Calculations on Ba5In [No. 123] with r2SCAN yield an occupation n_5p per Ba atom of 6.0, a barycentre of the filled part of the Ba 5p band referenced to the Fermi energy of -14.74 eV, an occupation n_5s per In atom of 1.7, a barycentre of the filled part of the In 5s band referenced to the Fermi energy of -5.01 eV, an occupation n_5p per In atom of 2.9 and a barycentre of the filled part of the In 5p band referenced to the Fermi energy of -0.98 eV.